At the HISS level, the (110) face of tungsten ruthenium cobalt silicide (WRu3CoSi5) (P4mm) (t_film = 6.2 Å) shows a density of states within about 0.2 eV of the Fermi level of 0.384 states/eV per atom.
According to BLYP, CNb2Sb(11-20) surface (R-3m) (t_film = 6.5 Å) has a density of states within about 0.2 eV of the Fermi level of 0.871 states/eV per atom.
According to r2SCAN, the (110) surface of Zr2PdAl (P4/mmm) (4.2 Å film) has a density of states within about 0.2 eV of the Fermi level of 1.398 states/eV per atom.
According to PBEsol+SOC, MnSnSe4 (P2/m) has a density of states within about 0.2 eV of the Fermi level of 0.255 states/eV per atom, a largest spin moment on one atom of 2.996 μB and a largest orbital moment on one atom, in size of 0.038 μB.
According to HSE03, hafnium zinc indium carbide (Hf4ZnInC2) (P-6m2) has a density of states within about 0.2 eV of the Fermi level of 0.394 states/eV per atom.
At the HSE06 level, intermetallic YTaAl(100) surface (P4/nmm) (t_film = 8.1 Å) shows a density of states within about 0.2 eV of the Fermi level of 0.743 states/eV per atom.
According to LDA, intermetallic Ta2Ni3(100) surface (P4/nmm) (t_film = 9.4 Å) has a density of states within about 0.2 eV of the Fermi level of 0.898 states/eV per atom.
At the PBEsol level, intermetallic Hf3MoRu2(110) surface (P4/mmm) (t_film = 4.5 Å) shows a density of states within about 0.2 eV of the Fermi level of 0.826 states/eV per atom.
At the HISS level, intermetallic Cu2Al(001) surface (I4_1/amd) (t_film = 22.2 Å) shows a density of states within about 0.2 eV of the Fermi level of 0.221 states/eV per atom.
At the HSEsol level, α-tungsten monoboride shows a density of states within about 0.2 eV of the Fermi level of 0.242 states/eV per atom.
At the PBEsol level, hafnium titanium vanadium nitride (HfTiV2N4) (R3m) shows a density of states within about 0.2 eV of the Fermi level of 0.570 states/eV per atom, a shear modulus (Hill average) of 172.6 GPa, a Young's modulus (Hill average) of 435.4 GPa, an elastic constant C11 of 513.7 GPa, an elastic constant C12 of 171.1 GPa and an elastic constant C13 of 218.7 GPa.
According to r2SCAN+SOC, the (11-20) face of zirconium titanium arsenide (Zr3TiAs4) (P3m1) (t_film = 7.5 Å) has a density of states within about 0.2 eV of the Fermi level of 0.630 states/eV per atom.
According to r2SCAN, the (10-10) face of palladium platinum antimonide (PdPtSb2) (P-3m1) (t_film = 14.3 Å) has a density of states within about 0.2 eV of the Fermi level of 0.382 states/eV per atom.
According to HSE06, intermetallic Ce2Pd2Pb(100) surface (P4/mbm) (t_film = 3.9 Å) has a density of states within about 0.2 eV of the Fermi level of 1.129 states/eV per atom.
At the PBEsol level, intermetallic Hf4RhPd(010) surface (Cmmm) (t_film = 10.5 Å) shows a density of states within about 0.2 eV of the Fermi level of 1.310 states/eV per atom.
At the optPBE-vdW level, intermetallic Ti5Ir6Zn(001) surface (Immm) (t_film = 12.3 Å) shows a density of states within about 0.2 eV of the Fermi level of 0.825 states/eV per atom.
According to SOGGA, intermetallic TaPt3Ni(110) surface (C2/c) (t_film = 8.5 Å) has a density of states within about 0.2 eV of the Fermi level of 0.940 states/eV per atom.
According to PBEsol, the (100) face of rhodium germanide (Rh5Ge3) (Pbam) (t_film = 10.8 Å) has a density of states within about 0.2 eV of the Fermi level of 0.684 states/eV per atom.
According to r2SCAN, hafnium copper silicide (HfCuSi2) (P4/nmm) has a density of states within about 0.2 eV of the Fermi level of 0.374 states/eV per atom.
According to HSE06, intermetallic BaIrGa2(11-20) surface (R-3m) (t_film = 12.8 Å) has a density of states within about 0.2 eV of the Fermi level of 0.443 states/eV per atom.
At the LDA level, the (100) face of titanium tin carbide (Ti3SnC) (P4/mbm) (t_film = 5.9 Å) shows a density of states within about 0.2 eV of the Fermi level of 1.363 states/eV per atom.
According to r2SCAN+D3(BJ), intermetallic IrPd2Zn5 (I4/mmm) has a density of states within about 0.2 eV of the Fermi level of 0.247 states/eV per atom.
According to r2SCAN, intermetallic Ca7Pd2Au2(010) surface (Imm2) (t_film = 22.9 Å) has a density of states within about 0.2 eV of the Fermi level of 0.523 states/eV per atom.
According to r2SCAN, hafnium titanium telluride (Hf2TiTe6) (C2/m) has a density of states within about 0.2 eV of the Fermi level of 0.266 states/eV per atom.